| Crystal | Space group | Theory | Remark | Calculated smallest direct gap [eV] |
|---|---|---|---|---|
| Ga2PSb | P-4m2 | PBE | doubtful: the gap is so narrow that the bands may be crossed or inverted | 0.022 |